Simulation summary

formula & space group & case & method & strain-induced change in total energy [meV/atom] & longitudinal stress in uniaxial tension (+) or compression (−) [GPa] \\
\hline
InAl3As4 & P-43m & +0.8% uniaxial strain along [001] & PBEsol & 0.305 & 0.525 \\